First-principles data

With r2SCAN+D4, we obtain for CdInLiSeTe2 in P1 an energy of mixing from LiCdInSe3 and LiCdInTe3 in the Cm structure of -6.824 meV/atom.